PBEsol run on Y2CoZn (space group Fm-3m), Cu substituting for Co, 1 in 8 finished: density of states N(E) averaged over approximately E_F ± 0.4 eV = 0.714 states/eV per atom
PBEsol+U run on Sc2IrCrO8 (space group Cmmm), neutral V_O (next to 1 Ir and 2 Sc), 24-atom supercell (remark: doubtful) finished: density of states N(E) averaged over approximately E_F ± 0.4 eV = 0.473 states/eV per atom, spin polarization near the Fermi level = -2.68 %, net μ_spin per cell = 3.632 μ_B, largest local magnetic moment (spin contribution) = 2.394 μ_B